Computed values

With HISS, we obtain for a two-dimensional crystal of monoclinic Sn₂PtS₄Se₂ in #8 (2 layers) (remark: doubtful) an E_vac − E_CBM of 4.8 eV.
With r²SCAN+rVV10, we obtain for cubic VCr in #227 a volume per atom of 12 Å³ per atom.
With PBEsol, we obtain for the (010) monoclinic Pd₂Au₃Sn₂ surface in #12 (5.2 Å film) an avg. NN distance r_NN of 2.728 Å, a height difference between the highest and lowest nuclei in the film of 3.440 Å and a separation of the closest pair of atoms of 2.670 Å.
Calculations on a neutral vacancy on the boron sublattice (V_B) (9-fold site) in orthorhombic Mn₅B₃ in #69 (32-atom cell) with PBEsol (remark: doubtful: it relaxed to a cell whose proportions differ from the given one's by over 8%) yield a density of electronic states g(E) within roughly 0.4 eV on either side of the Fermi level of 0.926 states/eV per atom, a spin polarisation of the electronic states near the Fermi level of 37.70 %, a total magnetization of the cell of 24.16 μ_B and a maximum spin magnetic moment on a single atom of 1.354 μ_B.
With PBEsol, we obtain for hexagonal TaWCN in #187 a density of electronic states g(E) within roughly 0.2 eV on either side of the Fermi level of 0.178 states/eV per atom, an isotropic shear modulus μ (Hill approximation) of 246.5 GPa, a modulus of elasticity (Hill average) of 604.9 GPa, an elastic constant C11 of 664.4 GPa, an elastic constant C12 of 237.0 GPa and an elastic constant C13 of 170.7 GPa.
With PBEsol, we obtain for a neutral vacancy on the tin sublattice (V_Sn) (site 4 of 4) in orthorhombic Sn₄SiGe₃ in #25 (32-atom cell, from the pure elements) a defect formation enthalpy ΔH_f of 0.5 eV.
Calculations on the (010) monoclinic Ba₃LaO₄ surface in #12 (5.7 Å film) with PBEsol yield an E_vac − E_F of 2.3 eV.
With HSE06, we obtain for palladium at the germanium position (Pd_Ge) in tetragonal Hf₂Ge in #140 (25% Pd) a density of electronic states g(E) within roughly 0.4 eV on either side of the Fermi level of 0.513 states/eV per atom.
With r²SCAN, we obtain for monoclinic AlGa₅PAs₂Sb₃ in #8 a hole effective mass (harmonic mean over directions) of 0.105 mₑ and a formation energy referenced to the Cm phases of Ga₆PAs₂Sb₃ and Al₆PAs₂Sb₃ of 11.24 meV atom⁻¹.
With PBEsol, we obtain for orthorhombic NbRuCoAg in #47 a formation energy per atom of 0.1 eV/atom.
With PBEsol, we obtain for the (110) orthorhombic Ti₂V₂GaS₈ surface in #44 (14.5 Å film) an E_vac − E_F of 5.2 eV.
Calculations on a neutral Co-on-Pd antisite in Sc3Co2Pd in P4/mmm (24-atom cell) with PBEsol+DMFT yield a maximum long-time d-shell magnetic moment in the paramagnetic phase of 0.354 μ_B and a maximum equal-time d-shell moment of 1.457 μ_B.